Computed values

| formula | space group | system | method | remark | result |
|---|---|---|---|---|---|
| bare (110)-oriented W | - | band of the C-H stretch of CH3 bonded to Si and W (mixed with the antisymmetric C-H stretch of CH3 bonded to N; the higher in wavenumber of 2 such; 2 modes per cell) at the reacting site after the step SiMe3(NMe2) → SiMe3* + NMe2*, 1.1 nm² cell | rev-vdW-DF2 | such values missed their lab check in r2SCAN+rVV10; the product may have lower forms | harmonic wavenumber (intensity-weighted mean) 2937 cm-1 |
| α-cristobalite SiO2(101) with 4.9 single silanols per nm² | - | band of the symmetric Hf-Cl stretch of Cl bonded to Hf (one mode per cell) at the reacting site after the step Zn-O-H* + HfCl4 → Zn-O-HfCl3* + HCl (earlier: ZnMe2 binds at O-H and loses Me as CH4, then H2O replaces the grafted group's Me with OH, releasing CH4), 1.6 nm² cell | r²SCAN+rVV10 | such values missed their lab check in r2SCAN+rVV10; the product may have lower forms; less sure, as it couples to atoms that were held | harmonic wavenumber 364 cm-1 |
| wurtzite GaN | P63mc | Be on Ga's site next to S on N's site, charge 0, Cs symmetry, local vibrational mode: the 2nd highest of 5, in a phonon gap | RPBE at r²SCAN's lattice | its lab check passed, but had no case like this | harmonic wavenumber 450 cm-1 |
| zinc-blende GaAs | F-43m | N on As's site next to a vacancy of Ga, charge -1, C3v symmetry, local vibrational mode: the highest of 2, 2-fold degenerate | r2SCAN | the ground state's spin is unsure; the cell may be too small | harmonic wavenumber 611 cm-1; harmonic wavenumber (64-site cell, one k-point) 609 cm-1; harmonic wavenumber (¹⁵N in place of ¹⁴N at the defect's N) 592 cm-1 |
| fully passivated Ge(100)-2×1 with one OH on each dimer atom along one side of the row and one H on each along the other | - | band of the antisymmetric N-C stretch of CH3 bonded to N (3 modes per cell) at the reacting site after the step O-H* + Hf(NMe2)4 → O-Hf(NMe2)3* + HNMe2, 1.3 nm² cell | rev-vdW-DF2 | the product may have lower forms | harmonic wavenumber (intensity-weighted mean) 1145 cm-1 |
| bare (110)-oriented Mo | - | band of the rock of CH3 bonded to two Mo and Pt (2 modes per cell) at the reacting site after the step Pt(MeCp)Me3 → Pt(MeCp)Me2* + Me*, 1.1 nm² cell | r²SCAN+rVV10 | such values missed their lab check in r2SCAN+rVV10; other bonds also changed, which the equation doesn't show; the product may have lower forms | harmonic wavenumber (intensity-weighted mean) 743 cm-1; harmonic wavenumber with D in place of H 557 cm-1 |
| gallium phosphide (GaP) | - | Si on the Ga site complexed with Si on the Ga site, charge +1, C2v symmetry, local vibrational mode: the 3rd highest of 6, shared by the defect's Si and Si | PBEsol at r²SCAN's lattice | - | harmonic wavenumber (64-site cell, one k-point) 443 cm-1 |
| Ru(0001) surface with a (2×2) overlayer of O in hcp hollows at 0.25 ML coverage | - | band of the Hf-N stretch of N bonded to two C, Hf and Ru (mixed with the skeletal bend at N bonded to two C, Hf and Ru; one mode per cell) at the reacting site after the step Hf(NMe2)4 → Hf(NMe2)3* + NMe2*, 1.0 nm² cell | PBEsol | such values missed their lab check in r2SCAN+rVV10; the product may have lower forms | harmonic wavenumber 508 cm-1 |
| amorphous InGaZnO4 with 6.9 OH per nm² | - | band of the bend of OH bonded to two Zn (mixed with the bend of OH bonded to Ga; the higher in wavenumber of 2 such; one mode per cell) at the reacting site after the step O-HfCl3* + H2O → O-HfCl2(OH)* + HCl (earlier: HfCl4 binds at O-H and loses Cl as HCl), 1.2 nm² cell | rev-vdW-DF2 | such values missed their lab check in r2SCAN+rVV10; one small patch, and a learned potential made the glass; other bonds also changed, which the equation doesn't show; the product may have lower forms | harmonic wavenumber 908 cm-1 |
| OH/NH-terminated β-Si3N4(0001) (6.0 OH nm⁻², 6.0 NH nm⁻²) | - | band of the antisymmetric Si-N stretch of NH bonded to two Si (mixed with the Si-O stretch of OH bonded to Si; bend of OH bonded to Si; 11 modes per cell), 1.5 nm² cell | r²SCAN+rVV10 | such values missed their lab check in r2SCAN+rVV10 | harmonic wavenumber (intensity-weighted mean) 943 cm-1; harmonic wavenumber with D in place of H 729 cm-1 |
| hydroxylated (-111)-oriented monoclinic HfO2 surface with 2.3 × 10¹⁴ terminal and 2.3 × 10¹⁴ bridging OH per cm² | - | band of the O-H stretch of hydrogen-bonded OH bonded to two Hf (one mode per cell) at the reacting site after the step O-H* + SiH3(NSi2H6) → O-SiH3* + disilazane, 1.3 nm² cell | r²SCAN+rVV10 | such values missed their lab check in r2SCAN+rVV10; the product may have lower forms | harmonic wavenumber 3231 cm-1; harmonic wavenumber with D in place of H 2356 cm-1 |
| 3C-SiC | F-43m | C on Si's site next to P on Si's site, 3C polytype, charge +1, Cs symmetry, local vibrational mode: the 6th highest of 6, mainly a stretch of C-C, in a phonon gap | r2SCAN | its lab check passed, but had no case like this | harmonic wavenumber 682 cm-1; harmonic wavenumber (¹³C in place of ¹²C at the defect's C) 680 cm-1; harmonic wavenumber (¹³C in place of ¹²C at a C 1.69 Å from the defect's C) 668 cm-1 |
| clean (2 × 1) Si(001) surface | - | gain peak (mostly the scissor of PH2 bonded to Si) in the infrared difference spectrum (after less before, reacting groups only, field normal to the surface, 20 cm-1 line width) of the step PH3(g) → PH2* + H* (at the two atoms of one dimer (bare Si and bare Si)), 2.4 nm² cell | r²SCAN+rVV10 | the product may have lower forms | harmonic wavenumber 1075 cm-1 |
| amorphous Al2O3 surface with 7.2 OH groups per nm² | - | band of the bend of OH bonded to two Al (the 2nd highest in wavenumber of 3 such; one mode per cell) at the reacting site before the step O-H* + HfCl4 → O-HfCl3* + HCl, 1.1 nm² cell | PBEsol | such values missed their lab check in r2SCAN+rVV10; one small patch, and a learned potential made the glass; other bonds also changed, which the equation doesn't show | harmonic wavenumber 986 cm-1 |
| bare (111)-oriented Ir | - | band of the symmetric C-H stretch of CH3 bonded to Ir (one mode per cell) at the reacting site before the step Me* + H* → CH4 (earlier: CH4 dissociates at a bond to H), 1.0 nm² cell | r²SCAN+rVV10 | such values missed their lab check in r2SCAN+rVV10 | harmonic wavenumber 3002 cm-1; anharmonic wavenumber (Morse estimate) 2869 cm-1; harmonic wavenumber with D in place of H 2146 cm-1 |
| wurtzite ZnO | P63mc | Ag on Zn's site next to S on O's site, charge 0, nearly C3v symmetry, local vibrational mode: the highest of 3, mainly a stretch of Ag-S, in a phonon gap | r2SCAN | its lab check passed, but had no case like this | harmonic wavenumber 350 cm-1; harmonic wavenumber (³⁴S in place of ³²S at the defect's S) 342 cm-1 |
| copper oxide (Cu2O) | Pn-3m | Cl on the O site complexed with H at an interstitial site, charge -2, C1 symmetry, local vibrational mode: the 3rd highest of 3 | PBEsol at r²SCAN's lattice | the structure may be metastable in r2SCAN | harmonic wavenumber 958 cm-1 |
| HfZrO4 | Pc | interstitial O next to interstitial O, polar orthorhombic phase, Hf and Zr in alternate (001) planes, charge 0, at a 3-fold site of O, C1 symmetry, local vibrational mode: the 2nd highest of 2, mainly a stretch of O-O | RPBE at r²SCAN's lattice | its lab check passed, but had no case like this; the structure may be metastable in r2SCAN | harmonic wavenumber 885 cm-1 |
| hexagonal La2O3 | - | Al on the La site complexed with Ge on the La site, charge -3, at a 4-fold site of O, C1 symmetry, local vibrational mode: the highest of 4, mainly a stretch of O-Al | PBEsol at r²SCAN's lattice | its lab check passed, but had no case like this | harmonic wavenumber 701 cm-1 |
| zinc selenide (ZnSe) | - | Se vacancy complexed with H at an interstitial site, charge -1, C2v symmetry, local vibrational mode: the 2nd highest of 3, a bend or wag of H across its bonds to Zn and Zn | HSE06 at r²SCAN's lattice | the cell may be too small | harmonic wavenumber (64-site cell, one k-point) 648 cm-1 |
| Si0.5Ge0.5(100), with OH on each dimer's Si and H on its Ge, on alternate sides of the row | - | band of the symmetric Si-C stretch of CH3 bonded to Si (mixed with the symmetric Si-O stretch of O bonded to two Si; the lower in wavenumber of 2 such; one mode per cell) at the reacting site after the step O-H* + SiMe3(NMe2) → O-SiMe3* + HNMe2, 1.2 nm² cell | PBEsol | one random arrangement of the alloy; the product may have lower forms | harmonic wavenumber 556 cm-1 |
| bare (111)-oriented Rh | - | band of the in-plane vibration of H bonded to three Rh (one mode per cell) at the reacting site before the step C5H5* + H* → CpH (earlier: CpH dissociates at a bond to H), 1.0 nm² cell | PBEsol | such values missed their lab check in r2SCAN+rVV10 | harmonic wavenumber 799 cm-1 |